* BaCr2O5 [Pmmn]: DFT (LDA) net magnetization 0.00 μB/atom